Crystal & Symmetry & System & experimental value & Theory & Result \\
\hline
Ta2WMo3 & P4mm & spin-orbit: if heavy & - & the Boltzmann equation for a metal (on r²SCAN's electron-phonon coupling, with PBEsol's spin-orbit correction) & intrinsic (phonon-limited) resistivity ρe-ph at room temperature (r²SCAN plus SOC correction, if any) 4.63 uOhm cm; minimum over directions of the phonon-limited resistivity ρ at room temperature (r2SCAN, with SOC correction if any) 4.10 uOhm cm; resistivity anisotropy ρ_max/ρ_min (r2SCAN, with any spin-orbit correction) 1.52; electronic mean free path ℓ at room temperature 23.9 nm; τ_Drude (300 K, r2SCAN, SOC-corrected where applicable) 25.9 fs; ρ(300 K) for 8 nm × 8 nm wire (r2SCAN, SOC-corrected where applicable) 17.0 uOhm cm \\
Mg2NiO3 & Immm & - & - & r²SCAN+U & max. atomic moment 1.68 μB; saturation magnetization 0.00 T; energetic preference for ferromagnetism over the lowest-lying alternative ordering -47 meV per magnetic atom \\
AuCl6Ge2Rb & Pa-3 & - & - & r²SCAN & average volume per atom 30 Å³/atom \\
Ba2O9Ta5 & P4/mmm & - & - & r²SCAN & volumetric mass density 10.35 g/cm^3; E_compound − E_competing phases 15 meV atom⁻¹; atomization energy per atom 7.17 eV/atom; total DOS at the Fermi energy 0.127 per eV per atom \\
NaTe3W3 & P63/m & - & - & r²SCAN+rVV10 & average volume per atom 25 Å³/atom \\
weberite-type O7TaY3 & C2221 & - & - & r²SCAN & E_form -3.7 eV/atom \\
AgLiLu2Mg8S12 & F222 & - & - & r²SCAN & rigidity modulus 48 GPa; modulus of elasticity in tension 119 GPa \\
MgSnP2 & P-4m2 & (100) surface & - & r²SCAN & γ_surf 0.8 J/m2 \\
1T-HfS2 & P-3m1 & - & refractive index 2.49 & HSE06, on the structure from r²SCAN+rVV10, of the electrons alone, at long wavelengths & birefringence Δn calculated with HSE06 0.695; HSE06 refractive index 2.621 \\
Li2Ba4SrGa2P4H2S2 & P21/c & - & - & r²SCAN & E_form -1.2 eV/atom \\
In7S7Se2 & P3m1 & - & - & r²SCAN+rVV10, for the best-conducting or the mean polarisation & photon energy for an interband contribution of 1 to the imaginary permittivity (light polarized along the best-conducting direction or polarization-averaged) 2.53 eV; energy ħω_pl of the lowest plasma resonance (highest-conductivity or mean polarisation) 0.95 eV \\
Ga6La4O15 & Cm & - & - & r²SCAN & maximum thickness-mode coupling k_t² for longitudinal bulk acoustic waves 3.0 %; highest longitudinal piezoelectric charge constant 6.7 pC/N; maximum longitudinal piezoelectric constant e33 0.91 C/m2; maximum effective transverse piezoelectric coefficient e31,f 1.57 C/m2; maximum longitudinal piezoelectric voltage coefficient 44.1 mV m/N; maximum piezoelectric energy-harvesting FOM (e31,f)²/(ε_0ε_r) 12.2 GPa \\
SF4 & Fdd2 & - & - & HSE06 & calculated energy band gap 6.5 eV \\
Cu3AuO2 & R-3m & temperature: 600, bands: hse06, carriers: holes, doping: 19 & - & strained cells' stresses (r²SCAN+U) & input longitudinal modulus for the AMSET calculation 123 GPa \\
Mn7O22Sr8 & Cmce & - & - & r²SCAN+U & average volume per atom 13 Å³/atom \\
InLiTe4Zn2 & I-4 & - & - & HSE06 & E_form -0.7 eV/atom \\
SbSe & P-3m1 & - & - & rev-vdW-DF2 & volumetric mass density 5.96 g/cm^3; E_compound − E_competing phases 2 meV atom⁻¹; total DOS at the Fermi energy 0.04 per eV per atom \\
AgAs2Ga3S2 & Pmc21 & bands: hse06, direction: fastest, kelvin: 300, field: 100, length: 50 & - & ensemble Monte Carlo (on r²SCAN's valleys corrected by HSE06) & electron peak velocity v_peak 1.93 10⁷ cm/s; field strength at which the electron drift velocity rises to 90% of its maximum 12 kV/cm; electron peak-velocity field 17 kV/cm; electron velocity roll-off from the peak field Ep to 2E_p 28 %; electron vd (100 kV/cm) 0.99 10⁷ cm/s; mean electron energy ⟨E⟩ (F = 100 kV/cm) 0.723 eV \\
InSeTe & P21/c & - & - & HSE06, on the structure from r²SCAN+rVV10 & high-frequency dielectric constant (HSE06) 11.56 \\
Ba7Hg2Zn4Hf4O21 & I-4m2 & - & - & r²SCAN & compression modulus 86 GPa \\
N5Ti4 & I4/m & (001)-oriented surface & - & r²SCAN & γ_surf 1.3 J/m2 \\
GeRu2Zr & Fm-3m & (100)-oriented surface & - & r²SCAN+rVV10 & γ_surf 2.8 J/m2 \\
N5Ta4 & I4/m & - & - & r²SCAN+rVV10 & rigidity modulus 187 GPa; modulus of elasticity in tension 468 GPa \\
Al4Ga3I16Tl & P1 & - & - & HSE06 & calculated energy band gap 3.7 eV \\